Br_ad on free-standing ML 2H-WSe2 was studied in DFT-HSE06 (remark: such values missed their lab check), where its transition level above valence band (+1/0) equals -0.21 eV, its transition level below conduction band (+1/0) equals 2.29 eV, its transition level relative to the vacuum level (+1/0) equals -5.69 eV, its transition level above valence band (0/-1) equals 0.92 eV, its transition level below conduction band (0/-1) equals 1.15 eV and its transition level relative to the vacuum level (0/-1) equals -4.55 eV.
Within DFT-r2SCAN, Ru on Hf's site in monoclinic HfO2 (P21/c) (net spin 0 μB at charge -2 and 1 μB at charge -3) (remark: one charge is never the lowest (negative U); this method missed its lab check) is found to have a transition level above valence band (-2/-3) of 4.41 eV and a transition level below conduction band (-2/-3) of 0.17 eV.
Cl_F in rutile MgF2 (P4_2/mnm, no. 136) was studied in DD-RSH-CAM (remark: a charge may not be stable; the host's gap may be too wide), where its transition level above valence band (+1/0) equals 4.58 eV and its transition level below conduction band (+1/0) equals 9.63 eV.
Within DD-r²SCAN, Cd_Si in zinc-blende SiGe (ordered alloy, ground-state structure in each charge state) (remark: not checked against measurements) is found to have a transition level above valence band (-1/-2) of 0.55 eV, a pressure coefficient of the transition level's height above the valence band (-1/-2) of 2 meV/GPa and a pressure coefficient of the transition level's depth below the conduction band (-1/-2) of -19 meV/GPa.